La2IrGaSb (P4/mmm) by r²SCAN+rVV10 => density of states within about 0.2 eV of the Fermi energy 0.454 states/eV per atom
TiNb2Al (P42/mmc) by optB88-vdW => density of states within about 0.2 eV of the Fermi energy 1.351 states/eV per atom
MgInAlTe4 (I-4) by r2SCAN meta-GGA => formation energy -0.68 eV per atom
CsRbLiInH6 (P3m1, #156), +1.6% biaxial strain in the (0001) plane, other dimensions held by WC => computed minimum direct energy gap 1.519 eV